First-principles data

At the a tunnelling model on HSE06+SOC level, silicon contacted by amorphous Pt0.50Si0.50 (sample 1) with Sb in place of Si at site 1 of plane 1 (4 neighboring Si atoms) shows a common logarithm of the specific contact resistance ρ_c in Ω·cm² of -8.87. At the a tunnelling model on HSE06+SOC level, the arsenic dopant replacing germanium at site 3 of atomic plane 5 (coordinated by 3 Ge and 1 Si) at the interface between Si0.5Ge0.5 and amorphous Ti0.50(Si,Ge)0.50, sample 9 shows a common logarithm of the specific contact resistance ρ_c in Ω·cm² of -9.51. At the a tunnelling model on HSE06+SOC level, Al for Si in the film (site 1, with 2 Ti and 4 Si as neighbours) at a contact of amorphous Ti0.50Si0.50 on Si, sample 6 shows a common logarithm of the specific contact resistance ρ_c in Ω·cm² of -8.49. At the a tunnelling model on HSE06+SOC level, P_Si at the a-Pt0.50Si0.50/Si contact (sample 2, plane 1, site 1, neighbours: 2 Pt, 2 Si) shows a common logarithm of the specific contact resistance ρ_c in Ω·cm² of -8.55. At the a tunnelling model on HSE06+SOC level, a substitutional gallium impurity at the a-Ti0.50(Si,Ge)0.50-on-Si0.5Ge0.5 contact (sample 3, atomic plane 3, Si site 1, first shell of 2 Ge and 2 Si) shows a common logarithm of the specific contact resistance ρ_c in Ω·cm² of -9.07. At the a tunnelling model on HSE06+SOC level, sulfur in place of germanium at site 6, coordinated to 7 Ti and 2 Si, inside the amorphous Ti0.62(Si,Ge)0.38 layer contacting the Si0.5Ge0.5 substrate (sample 4) shows a common logarithm of the specific contact resistance ρ_c in Ω·cm² of -8.69. At the a tunnelling model on HSE06+SOC level, the B-doped a-Ti0.50Si0.50/Si contact (wide sample 4, dopant on Si site 1 in the film, next to 2 Ti + 4 Si) shows a common logarithm of the specific contact resistance ρ_c in Ω·cm² of -8.07. According to a tunnelling model on HSE06+SOC, Sb substituting for Si on the film side of the interface between Si and amorphous Ti0.50Si0.50 (sample 3, site 4, coordinated by 7 Ti and 3 Si) has a common logarithm of the specific contact resistance ρ_c in Ω·cm² of -9.31. According to a tunnelling model on HSE06+SOC, silicon contacted by amorphous Co0.50Si0.50 (sample 2) with P in place of Si at site 2 of plane 2 (4 neighboring Si atoms) has a common logarithm of the specific contact resistance ρ_c in Ω·cm² of -9.10. According to a tunnelling model on r2SCAN (VASP, relaxed), boron incorporated interstitially in an amorphous Ti0.50(Si,Ge)0.50 film contacting Si0.5Ge0.5 (site 3 of sample 16, with 3 titanium, 4 germanium and 1 silicon neighbors) has a common logarithm of the specific contact resistance ρ_c in Ω·cm² of -9.23. According to a tunnelling model on HSE06+SOC, germanium contacted by amorphous Ti0.50Ge0.50 (sample 2) with As in place of Ge at site 1 of plane 3 (4 neighboring Ge atoms) has a common logarithm of the specific contact resistance ρ_c in Ω·cm² of -9.42. At the a tunnelling model on HSE06+SOC level, As substituting for Si on the film side of the interface between Si and amorphous Ti0.50Si0.50 (sample 6, site 11, coordinated by 5 Ti and 2 Si) shows a common logarithm of the specific contact resistance ρ_c in Ω·cm² of -9.19. According to a tunnelling model on HSE06+SOC, silicon contacted by amorphous Mo0.33Si0.67 (sample 4) with Sb in place of Si at site 1 of plane 2 (4 neighboring Si atoms) has a common logarithm of the specific contact resistance ρ_c in Ω·cm² of -9.05. At the a tunnelling model on HSE06+SOC level, silicon contacted by amorphous Ti0.33Si0.67 (sample 3) with P in place of Si at site 1 of plane 1 (4 neighboring Si atoms) shows a common logarithm of the specific contact resistance ρ_c in Ω·cm² of -9.25. According to a tunnelling model on r2SCAN (our DFT code, unrelaxed), P for Si in plane 1 (site 1, with 3 Ge and 1 Si as neighbours) at a contact of amorphous Ti0.50(Si,Ge)0.50 on Si0.5Ge0.5, sample 15 has a common logarithm of the specific contact resistance ρ_c in Ω·cm² of -9.25. According to a tunnelling model on HSE06+SOC, silicon contacted by amorphous Ti0.33Si0.67 (sample 2) with Ga in place of Si at site 4 of plane 3 (4 neighboring Si atoms) has a common logarithm of the specific contact resistance ρ_c in Ω·cm² of -9.27. According to a tunnelling model on HSE06+SOC, silicon contacted by amorphous Ti0.62Si0.38 (sample 2) with In in place of Si at site 4 of plane 3 (4 neighboring Si atoms) has a common logarithm of the specific contact resistance ρ_c in Ω·cm² of -8.91.